With PET-MAD-S 1.6 (machine-learned potential), we obtain for Nb6AlGa in P-4m2 (2 + 2 superlattice) a heat of formation of -0.2 eV per atom.